{"formula": "Y3Fe3Sn", "sg": "Cmcm", "xc": "hybrid DFT (HSE06)", "N(E) within ~0.4 eV of E_F [states/eV per atom]": 0.538, "electron spin polarization in an energy window around E_F [%]": -21.07, "highest spin magnetic moment among all atomic sites [Bohr magnetons]": 2.610}
{"formula": "WReSeTe3", "sg": "P3m1", "xc": "rev-vdW-DF2", "N(E) within ~0.4 eV of E_F [states/eV per atom]": 0.567}